Simulation summary

- InGaZnO4 in a low-density amorphous state at 4.75 g/cm³, In atom (bonded to 5 O; 3.54 Å from the defect) at an O vacancy (charge +2; the missing O was bonded to 2 In and 1 Zn; nearest metals In at 2.2 Å, Zn at 2.3 Å, In at 2.4 Å, Ga at 3.2 Å and In at 3.5 Å): DFT (r2SCAN) (remark: not checked against measurements; a learned potential made the glass; includes a lasting rearrangement of the glass; without the cell's charged background, about 0.2 eV higher per unit of positive charge; with the core hole its sign may differ) initial-state In 1s core-level shift (CLS) from the mean In binding energy in the defect-free film 0.50 eV, initial-state In 1s core-level shift (CLS) from the same atom's binding energy in the pristine structure 0.35 eV
- one Ir atom on an ideal, vacancy-free hexagonal bilayer SiO2 film (free-standing): r2SCAN+rVV10 (remark: not checked against measurements; the top is a crossing of two electronic states; assumes that the spin changes freely) barrier to cross the sheet from its most stable binding site 1.26 eV
- gas-phase dissociative ionization e⁻ + MgCl(NHMe) → MgCl⁺ + NHMe + 2 e⁻: PBE0-D3(BJ)//ωB97X-D3(BJ) (remark: not checked against measurements) Eth (thermochemical, 0 K) 10.73 eV
- an isolated pair of neutral As and Kr atoms, lowest electronic state found, spin-unrestricted: scalar-relativistic r2SCAN twice the total spin projection (2S_z) at 3.5 Å 3, twice the total spin projection (2S_z) at 3.75 Å 3
- CpH adsorbed on bare Cu(111), molecularly adsorbed at 1.14 per nm²: rev-vdW-DF2 (remark: the same calculation in r2SCAN+rVV10 missed its lab check) adsorption energy E_ads (negative = exothermic) -0.62 eV
- O at the Σ13 (31-40)[0001] symmetric tilt grain boundary in hcp Ru, substituting on the most compressed Ru site, one solute atom per 0.83 nm²: DFT (r2SCAN) (remark: this method missed its lab check; the solute relaxes over 1 Å off that site) ΔE_seg from a bulk Ru interstitial site (negative = attractive) -0.98 eV
- gas-phase dissociative electron attachment e⁻ + InMe(CF3) → In(CF3) + CH3⁻: B2GP-PLYP-D3(BJ)//ωB97X-D3(BJ) (remark: not checked against measurements) Eth (thermochemical, 0 K) 0.89 eV
- 3C-SiC [F-43m], Fe on the C site (Fe_C), defect charge +2, 2S = 2, off-center Fe (vacancy-interstitial-like geometry), phonon-carrier scattering not included: HSE06 (partly with r2SCAN force constants) + T-matrix and Boltzmann transport (remark: the same calculation in r2SCAN missed its lab check on dopants that give free carriers; the defect's scattering is probably a little low; leaves out scattering by the defect's spin or reorientation; may not be converged in the phonon mesh; rough, as it's largely extrapolated to long waves; from a small supercell, whose images affect the defect strongly) 300 K lattice thermal conductivity at a defect density of 1E21 cm-3 79.1 W/m·K
- bare Cu2O(111), ordered monolayer of the carboxylic acid C9H18O2 (R-COOH → RCOO* + H*, R = octyl, H* on a surface anion), 3.23 molecules per nm², 1 per cell: optB88-vdW on rev-vdW-DF2 geometries (remark: not checked against measurements; a non-stoichiometric surface may be more stable; protons moved, so the layer isn't quite the equation's product; includes a rearrangement of the surface) average reaction energy per adsorbate (uncoated surface and gas as reference, negative = favourable) -2.42 eV
- bare rutile TiO2(110), ordered monolayer of the thiol C8H18S (R-SH → RS* + H*, R = octyl, H* on a surface anion), 5.23 × 10¹⁴ molecules/cm², 2 per cell: r2SCAN+rVV10 on rev-vdW-DF2 geometries (remark: not checked against measurements; sensitive to the slab's thickness; not every molecule is bonded to the surface; protons moved, so the layer isn't quite the equation's product) average reaction energy per adsorbate (uncoated surface and gas as reference, negative = favourable) -1.27 eV
- Pca2_1 Hf0.5Zr0.5O2 (010) slab in vacuum (6 cation layers), each surface takes up 1 O as peroxide per 27 Å² cell, polar direction c, Hf and Zr ordered in alternate layers: r2SCAN+rVV10 (remark: not checked against measurements) average nearest-neighbour bond length in cation plane 1 starting from the higher-vacuum-level face 2.129 Å, average nearest-neighbour bond length in cation plane 2 starting from the higher-vacuum-level face 2.119 Å, average nearest-neighbour bond length in cation plane 3 starting from the higher-vacuum-level face 2.137 Å, average nearest-neighbour bond length in cation plane 4 starting from the higher-vacuum-level face 2.138 Å, average nearest-neighbour bond length in cation plane 5 starting from the higher-vacuum-level face 2.113 Å, average nearest-neighbour bond length in cation plane 6 starting from the higher-vacuum-level face 2.120 Å
- sphalerite-type ZnO with Cd occupying 8.33% of the cation sublattice, zero pressure, one Zn44Cd4O48 SQS: DFT (r2SCAN) (remark: not checked against measurements) a lattice parameter 4.593 Å
- bare (111)-oriented rhodium surface, surface Rh atom (bonded to 9 Rh, and to N of the adsorbate; 0.2 Å above the adsorbate-free surface's top heavy atom; one of 2 alike) beside the adsorbed product of the step Hf(NMe2)4 → Hf(NMe2)3* + NMe2*, adsorbate coverage of 1.01 per nm²: RPBE ΔSCF on r2SCAN+rVV10 geometries (remark: its lab check passed, but had no case like this; the product may have lower forms) EB(Rh 3d5/2) (EF = 0, calibrated to one experimental line) 307.01 eV, ΔEB(Rh 3d5/2) relative to the substrate line -0.21 eV
- C2/m β-Ga2O3 as a free-standing (-201) film of 6 cation layers, indexed on a 12.2 × 3.0 × 5.8 Å cell, 2×1 cell, with 2 × (O replaced by 2 F) on each face per 45 Å² cell: r2SCAN on r2SCAN+rVV10 geometries (remark: not checked against measurements) E_surf (mean of both faces, relative to the crystal and free HF and H2O at 0 K) -0.27 J m-2, energy relative to the bulk β (C2/m) phase and free HF and H2O at 0 K -63.3 meV per cation, ΔE_rxn per O exchanged for 2 F (clean-slab reference, HF consumed, H2O formed, negative if favored) -1.891 eV, abs. face-to-face vacuum-level offset 0.00 eV
- SnO2:Nb (P42/mnm, 6.25% of the Sn sublattice, [Nb] = 1.7×10²¹ cm⁻³), periodic neutral impurities, r2SCAN lattice of the undoped host, spin-orbit coupling neglected: HSE06 on r2SCAN geometries (remark: not checked against measurements; one dopant per cell can't show mixed charge states) host-band free-carrier density normalised to the dopant density 0.00
- amorphous indium zinc oxide (In:Zn = 5:1) with self-trapped holes forming a peroxide defect of charge +2, on atoms within a few Å of an O site at the top of the valence band, originally bonded to Zn at 1.97 Å, Zn at 1.98 Å, In at 2.18 Å, Zn at 2.19 Å, In at 2.61 Å: DD-PBE0 (remark: a learned potential made the glass; not checked against measurements, and a related check on crystals missed; a single hole may be bound too weakly; one site in one model) effective U parameter (correlation energy) -0.93 eV